{"compound": "V2W2Cl9", "space_group": "P1", "method": "r2SCAN", "theoretical density [g/cm^3]": 3.86, "cohesive energy [eV atom⁻¹]": 4.02}
{"compound": "Cu₃AsP", "space_group": "Cmcm", "method": "r2SCAN+rVV10", "theoretical density [g/cm^3]": 6.55, "energy relative to the most stable decomposition products [meV per atom]": 71, "cohesive energy [eV atom⁻¹]": 3.80, "density of states at the Fermi energy [per eV per atom]": 0.37}
{"compound": "PdO₂ (palladium dioxide)", "space_group": "P3̄m1", "measured": "PdO2 (rutile, P42/mnm): density 7.44 g/cm³ (powder, pycnometric)", "method": "r2SCAN+U", "theoretical density [g/cm^3]": 6.49}
{"compound": "zircon-type ScVO4", "space_group": "I41/amd", "measured": "density 3600 kg/m³, or 3.6 g/cm³", "method": "r2SCAN", "theoretical density [g/cm^3]": 3.78, "energy relative to the most stable decomposition products [meV per atom]": -55, "cohesive energy [eV atom⁻¹]": 6.48}
{"compound": "PdFe₂Mn", "space_group": "P6₃/mmc", "method": "r2SCAN", "theoretical density [g/cm^3]": 8.31, "energy relative to the most stable decomposition products [meV per atom]": 338, "cohesive energy [eV atom⁻¹]": 4.10, "density of states at the Fermi energy [per eV per atom]": 0.64}
{"compound": "BaGe₂O₄", "space_group": "P2₁/c", "method": "r2SCAN", "theoretical density [g/cm^3]": 4.40, "energy relative to the most stable decomposition products [meV per atom]": 67, "cohesive energy [eV atom⁻¹]": 5.14}
{"compound": "AuPrSbAs", "space_group": "P4/nmm", "method": "r2SCAN", "theoretical density [g/cm^3]": 9.29, "energy relative to the most stable decomposition products [meV per atom]": 76, "density of states at the Fermi energy [per eV per atom]": 0.14}
{"compound": "MgAl2O4", "space_group": "P21/m", "measured": "MgAl2O4 (Fd-3m): cohesive energy 6.101 eV per atom; MgAl2O4 (spinel, Fd-3m): density 3.55 g/cm³ (given as specific gravity)", "method": "r2SCAN", "theoretical density [g/cm^3]": 2.80, "cohesive energy [eV atom⁻¹]": 6.05}
{"compound": "IrCrSi₂", "space_group": "Pm3̄m", "method": "r2SCAN", "theoretical density [g/cm^3]": 10.29, "energy relative to the most stable decomposition products [meV per atom]": 284, "cohesive energy [eV atom⁻¹]": 5.24, "density of states at the Fermi energy [per eV per atom]": 0.23}
{"compound": "Cu₂(OH)₃Cl (copper oxychloride)", "space_group": "P2₁/m", "measured": "density 3.598 g/cm³ (botallackite, from X-ray cell)", "method": "r2SCAN+rVV10", "theoretical density [g/cm^3]": 3.69, "energy relative to the most stable decomposition products [meV per atom]": 6, "cohesive energy [eV atom⁻¹]": 3.74}
{"compound": "BaLaNbO5", "space_group": "P1", "method": "r2SCAN", "theoretical density [g/cm^3]": 6.27, "energy relative to the most stable decomposition products [meV per atom]": 30, "cohesive energy [eV atom⁻¹]": 6.67}
{"compound": "La₂Ge", "space_group": "I4/mmm", "method": "r2SCAN", "theoretical density [g/cm^3]": 6.37, "cohesive energy [eV atom⁻¹]": 4.64, "density of states at the Fermi energy [per eV per atom]": 0.875}
{"compound": "GaNi₃As₃", "space_group": "P1̄", "method": "r2SCAN+rVV10", "theoretical density [g/cm^3]": 7.61, "energy relative to the most stable decomposition products [meV per atom]": 87, "cohesive energy [eV atom⁻¹]": 4.12, "density of states at the Fermi energy [per eV per atom]": 0.44}
{"compound": "AgCu₂Mg", "space_group": "P4mm", "method": "r2SCAN", "theoretical density [g/cm^3]": 7.14, "energy relative to the most stable decomposition products [meV per atom]": 29, "cohesive energy [eV atom⁻¹]": 3.17, "density of states at the Fermi energy [per eV per atom]": 0.29}
{"compound": "MoTa₂N₅", "space_group": "Pma2", "method": "r2SCAN", "theoretical density [g/cm^3]": 8.71, "energy relative to the most stable decomposition products [meV per atom]": 94, "cohesive energy [eV atom⁻¹]": 6.61}
{"compound": "InAuMgSe₂", "space_group": "P2₁/m", "method": "r2SCAN+rVV10", "theoretical density [g/cm^3]": 7.09, "energy relative to the most stable decomposition products [meV per atom]": 42, "cohesive energy [eV atom⁻¹]": 3.55, "density of states at the Fermi energy [per eV per atom]": 0.07}